At the r2SCAN+rVV10 level, tris(dimethylamino)silane adsorbed on a full inhibitor layer of (dimethylamino)trimethylsilane (bound by SiMe3(NMe2) + H* → SiC3H9* + C2H7N; 0.7 per nm²) on methyl-functionalized amorphous SiO2 (model of SiOCH) with 2.8 Si-CH3/nm² and 1.4 OH/nm² (1.45 nm² cell) (remark: one patch of a glass that a learned potential made; the slab may have a lower form) shows a minimum N(molecule)–H(inhibitor) distance of 2.49 angstrom, a z(Si, precursor) − z(top heavy atom, undisturbed layer) of -0.4 angstrom and a total Bader charge of the adsorbed molecule of 0.03 e.

According to transition-state theory on rev-vdW-DF2//r2SCAN+rVV10, the reaction N-H* + RuCp2 → N-Ru(C5H5)* + CpH (RuCp2 = bis(cyclopentadienyl)ruthenium) on Si(100)-(2×1), with one NH2 and one H on each dimer, and every NH2 on the same side of the row (1.18 nm² cell, gas at 10 Pa) (remark: this method missed its lab check on sticking probabilities; a higher saddle may lie on the way; with estimated vibrations) has an activation energy for reaction out of the adsorbed state from the Arrhenius equation at 250 °C of 2.07 eV, a log10 of the rate constant from the adsorbed state in s⁻¹ at 250 °C of -6.4, a log10 of the back-reaction rate constant in s⁻¹ at 250 °C of 8.9 and a log10 of the reaction probability per surface collision at 250 °C of -18.1.

According to r2SCAN+rVV10, the reaction MoCl5 → MoCl4* + Cl* at a full inhibitor layer of (dimethylamino)trimethylsilane (bound by SiMe3(NMe2) → SiC5H14N* + ½ H2; 1.9 per nm²) on bare copper(110) (1.08 nm² cell) (remark: not checked against measurements; the inhibitors move aside, over an unknown barrier) has a ΔEr for forming the adsorbed products from the non-interacting reactants of -4.16 eV.

According to transition-state theory on r2SCAN+rVV10, the reaction C4H9S* → C4H9* + S* at a full inhibitor layer of butanethiol (bound by BuSH → C4H9S* + ½ H2; 5.3 per nm²) on W(110), with half a layer of O in threefold hollows (2×1) (1.70 nm² cell) (remark: this method missed its lab check on layers' densities and losses; a product that is written as adsorbed lies loose; the loss may only thin the layer; the product can fall back, so it assumes a further step that takes 1 s; the product is barely a minimum; the products may lie far above their lowest places; with estimated vibrations) has a log10 of the net rate per site in s⁻¹ at 150 °C, ignoring competing reactions of -9.2, a log10 of the net rate per site in s⁻¹ at 250 °C, ignoring competing reactions of -7.4, a log10 of the net rate per site in s⁻¹ at 350 °C, ignoring competing reactions of -6.2 and a log10 of the net rate per site in s⁻¹ at 450 °C, ignoring competing reactions of -5.3.